Calculated properties

## magnesium metaniobate(1 1 0) (P21/c, No. 14), on: anion
r²SCAN results
adsorption energy of H on an anion: 0.35 eV

## Li7W5O16 (P-1), (110) surface, on: anion
r²SCAN+U results
adsorption energy of H on an anion: 0.17 eV